The reaction Hf(NMe2)4 → C8H23HfN4* + H* (by C-H scission; Hf(NMe2)4 = tetrakis(dimethylamido)hafnium) at a full inhibitor layer of (dimethylamino)trimethylsilane (bound by SiMe3(NMe2) → SiC5H14N* + ½ H2; 2.2 per nm²) on bare Ru(10-10) (0.92 nm² cell) was studied in r2SCAN+rVV10 (remark: not checked against measurements; r2SCAN+rVV10's magnetism here may be an artefact), where its reaction energy (from the separated reactants to the adsorbed products) equals -0.69 eV.